First-principles data

compound	symmetry	case	functional	result
Sn$_{3}$PbO$_{4}$	-	2D form, uniaxial strain of +0.8% in the sheet plane, transverse to the shortest primitive vector	DFT (PBEsol)	lowest optical-branch frequency at the BZ center (negative for an imaginary mode) 52.53 cm^-1
BiYO2Te	I4mm	+1.6% uniaxial strain along [100]	PBE+D3(BJ)	calculated E$_{g}$ 0.76 eV